Calculations on a gallium-on-silicon substitution (Ga(Si)) (next to 7 Hf, 1 Ni and 1 Si) in Hf₃NiSi₃ (space group C2/m) (1 in every 18 substituted) with HSE06 hybrid DFT yield a N(E) within ~0.4 eV of EF of 0.328 states/eV per atom. Calculations on the (11-20) surface of RuNi2Cu (space group P-6m2) (7.7 Å film) with DFT (PBEsol) yield an average distance from each atom to its closest neighbor of 2.429 Å, a z_max − z_min of the slab's atomic positions of 6.213 Å and a separation of the closest pair of atoms of 2.397 Å. With optB88-vdW, we obtain for the (010) surface of Ca3PdCu (space group P21/m) (6.3 Å film) a N(E) within ~0.2 eV of EF of 0.583 states/eV per atom. Calculations on a bismuth-on-tellurium substitution (Bi(Te)) (site 1 of 3) in Ag₂SnTe₃ (space group Fdd2) (1 in every 12 substituted) with DFT-LDA (remark: doubtful: it includes the strain energy of another functional's geometry) yield an energy of substitution of 0.5 eV. With PBEsol+D3(BJ), we obtain for a neutral missing silver atom (V(Ag)) (next to 4 Br and 2 Cl) in CsAgBr₂Cl (space group I4/mmm) (30-atom supercell, referenced to the pure elements) (remark: doubtful: it includes the strain energy of another functional's geometry) an E_f of 1.3 eV. With r2SCAN+SOC, we obtain for a zinc-on-germanium substitution (Zn(Ge)) in Ni₂Ge (space group P6₃/mmc) (1 in every 12 substituted) a N(E) within ~0.4 eV of EF of 0.554 states/eV per atom. With HSE06 hybrid DFT, we obtain for zinc blende BeSe (space group F4̄3m) an average volume per atom of 17 Å^3/atom. Calculations on TiMo₂SiC₄ (space group P3m1) with DFT (PBEsol) yield a K0 of 210 GPa. With r2SCAN meta-GGA, we obtain for a tungsten-on-yttrium substitution (W(Y)) in A-type Y₂O₃ (space group P3̄m1) (1 in every 18 substituted) an energy of substitution of 7.2 eV. Calculations on Ti₄SiGeW₂C₈ (space group Cm) with r2SCAN+rVV10 (remark: doubtful: it includes the strain energy of another functional's geometry) yield an excess enthalpy over a mechanical mixture of P3m1 Ti₂SiWC₄ and P3m1 Ti₂GeWC₄ of -1.623 meV/atom. With r2SCAN+rVV10, we obtain for a two-dimensional structure of HfSnSSe₃ (space group Pm) (3L) an electron affinity of 6.2 eV. Calculations on a mercury-on-thallium substitution (Hg(Tl)) in TlCdCl₃ (space group Imma) (1 in every 6 substituted) with r2SCAN meta-GGA yield a net μ_spin per cell of 1 Bohr magnetons and a maximum site-projected spin moment of 0.487 Bohr magnetons. With DFT (PBEsol), we obtain for a neutral Ho vacancy in HoH3O3 (space group P63/m) (28-atom cell) an avg. 1NN radial relaxation around the defect (+ outward, − inward) of -0.215 Å and a displacement d_max of the most displaced host atom of 0.708 Å. With r2SCAN meta-GGA, we obtain for a neutral missing iron atom (V(Fe)) (next to 4 Co and 10 Fe) in Fe₉Co₂Pt (space group P4/mmm) (24-site supercell) (remark: doubtful: the result may have an error that comes from the set-up or the analysis) an avg. 1NN radial relaxation around the defect (+ outward, − inward) of -0.024 Å. With PET-OMat-S (machine-learned potential), we obtain for TiNi₂Al₅ (100) (space group I4/mmm) (9.8-Å-thick slab) a γ_surf of 1.7 J m-2. Calculations on BaAgSn (space group P4/nmm) with SevenNet-l3i5 (machine-learned potential) yield a K0 of 29 GPa.